Computed values

Calculations on trigonal LiPbBiCl6 (space group P-31c) with r2SCAN+rVV10 yield a volume of 27 Å3/atom.

With r2SCAN, we obtain for tetragonal YMg4Pt5 (space group P4/mmm) a width of the photon-energy range with hyperbolic dispersion of 0.00 eV and an average interband contribution to Im(ε) in the 800–2500 nm range of 33.

With r2SCAN, we obtain for tetragonal Ta2Sn (space group I4/mmm) a width of the photon-energy range with hyperbolic dispersion of 0.00 eV and an average interband contribution to Im(ε) in the 800–2500 nm range of 29.

Calculations on cubic Ca6Bi2NS (space group Fm-3m) with r2SCAN+rVV10 yield a ΔHf of -1.3 eV atom⁻¹.

With HSE06, we obtain for Ba4RhO6 (space group R-3c) a largest magnitude of the magnetisation integrated over one Rh-centred atomic sphere of 0.59 Bohr magnetons.

Calculations on orthorhombic Ca2Pt6GeP (space group Pmmn) with r2SCAN yield a calcium 3d density of states at the Fermi energy per eV per calcium atom of 0.16, a platinum 5d density of states at the Fermi energy per eV per platinum atom of 0.37, a germanium 4s density of states at the Fermi energy per eV per germanium atom of 0.043, a germanium 4p density of states at the Fermi energy per eV per germanium atom of 0.51 and a phosphorus 3p density of states at the Fermi energy per eV per phosphorus atom of 0.42.

Calculations on monoclinic CaCo3(P2O7)2 (space group P2_1/c) with r2SCAN+U yield an elastic tensor component C46 of -7.0 GPa.

Calculations on VCoAl5 (space group P4/mmm) with r2SCAN yield a log-log slope of magnetic moment versus volume of 2.25 and a bulk modulus of 117 GPa.